| compound | space group | system | functional | remark | WF [eV] |
|---|---|---|---|---|---|
| YLaC2I2 | Cm | sheet, 2-layer slab | WC | doubtful | 4.58 |